First-principles data

Calculations on an O atom (bonded to 1 In and 2 Ga at 1.83 to 2.11 Å) in amorphous InGaZnO4 with a low mass density of 5.24 g cm⁻³ (pristine, quenched model 7) with LAK on r2SCAN geometries (remark: such values missed their lab check; a learned potential made the glass) yield a ¹⁷O NMR quadrupolar coupling parameter C_Q of 4.42 MHz.